{"formula": "TaV5N6", "sg": "P-62m", "xc": "PET-OMAD-S (machine-learned potential)", "formation energy per atom [eV/atom]": -1.29}
{"formula": "Ir2PdNiSi4", "sg": "Pm", "xc": "MACE-MPA-0 (machine-learned potential)", "formation energy per atom [eV/atom]": -0.59}
{"formula": "Cs8Mg4Sb3AsI4", "sg": "P1", "xc": "AM05", "remark": "doubtful: it includes the strain energy of another functional's geometry", "formation energy per atom [eV/atom]": -0.97}
{"formula": "TiSnSi2O8", "sg": "P3m1", "xc": "DFT (PBE)", "remark": "doubtful: it includes the strain energy of another functional's geometry", "formation energy per atom [eV/atom]": -2.29}
{"formula": "Ge2SbGaTe5", "sg": "P3m1", "xc": "rSCAN", "remark": "doubtful: it includes the strain energy of another functional's geometry", "formation energy per atom [eV/atom]": -0.08}
{"formula": "InGaMgO4", "sg": "R3m", "xc": "DFT (PBE)", "remark": "doubtful: it includes the strain energy of another functional's geometry", "formation energy per atom [eV/atom]": -1.94}
{"formula": "In3GaSe2S2", "sg": "P3m1", "xc": "DFT-LDA", "remark": "doubtful: it includes the strain energy of another functional's geometry", "formation energy per atom [eV/atom]": -0.56}
{"formula": "HfSiSe", "sg": "P4/nmm", "xc": "PET-OMat-S (machine-learned potential)", "formation energy per atom [eV/atom]": -0.99}
{"formula": "NbW2S6", "sg": "Cm", "case": "2D form, 1-layer", "xc": "MACE-MPA-0 (machine-learned potential)", "remark": "doubtful: it includes the strain energy of another functional's geometry", "formation energy per atom [eV/atom]": -0.90}
{"formula": "HfZrVN3", "sg": "P3m1", "xc": "PET-OMat-S (machine-learned potential)", "formation energy per atom [eV/atom]": -1.52}
{"formula": "In4Sb2AsP", "sg": "P-42m", "xc": "DFT-LDA", "formation energy per atom [eV/atom]": -0.13}
{"formula": "NiRh3Cu2Al2", "sg": "Fmm2", "xc": "RPBE", "remark": "doubtful: it includes the strain energy of another functional's geometry", "formation energy per atom [eV/atom]": -0.27}
{"formula": "GeSiS3O", "sg": "P1", "xc": "MACE-MPA-0 (machine-learned potential)", "formation energy per atom [eV/atom]": -0.88}
{"formula": "GeC3", "sg": "Imm2", "xc": "DFT (PBEsol)", "formation energy per atom [eV/atom]": 0.67}
{"formula": "Ti2CSi", "sg": "Imm2", "xc": "DFT (PBEsol)", "formation energy per atom [eV/atom]": -0.50}
{"formula": "FeNiB2", "sg": "Pmc2_1", "xc": "DFT (PBE)", "remark": "doubtful: it includes the strain energy of another functional's geometry", "formation energy per atom [eV/atom]": -0.32}
{"formula": "YBiTe3", "sg": "R3m", "case": "sheet, 1 layer", "xc": "DFT (PBE)", "remark": "doubtful: it includes the strain energy of another functional's geometry", "formation energy per atom [eV/atom]": -0.79}
{"formula": "Si3GeN4O2", "sg": "P1", "xc": "DFT (PBE)", "formation energy per atom [eV/atom]": -1.35}
{"formula": "BaZnF4", "sg": "Cmc2_1", "xc": "DFT (PBEsol)", "formation energy per atom [eV/atom]": -3.11}
{"formula": "AgTaO3", "sg": "R-3c", "xc": "r2SCAN meta-GGA", "formation energy per atom [eV/atom]": -2.23}
{"formula": "Tl2O", "sg": "R-3m", "case": "2D form, 1-layer", "xc": "r2SCAN+D4", "formation energy per atom [eV/atom]": -0.64}
{"formula": "ordered CaAs2.5P0.5", "sg": "Cm", "xc": "r2SCAN meta-GGA", "formation energy per atom [eV/atom]": -0.68}
{"formula": "As4SeS5", "sg": "Cm", "xc": "PBE+D3(BJ)", "formation energy per atom [eV/atom]": -0.19}
{"formula": "As2Se3", "sg": "C2/m", "case": "2D form, 1-layer", "xc": "PBE+D3(BJ)", "formation energy per atom [eV/atom]": -0.02}